| formula | method | density of states within about 0.4 eV of the Fermi level [states/eV per atom] |
|---|---|---|
| γ′-NbCo3 | HSEsol | 0.410 |